First-principles data

1. H2PbCr2As2O10 in C2/m: PET-OMat-S (machine-learned potential) shear modulus (Hill average) 43.46 GPa, Young's modulus (Hill average) 111.0 GPa, Poisson's ratio (Hill average) 0.277, longitudinal speed of sound in a polycrystal 5.263 km/s, transverse speed of sound in a polycrystal 2.924 km/s, elastic Debye temperature 423.8 K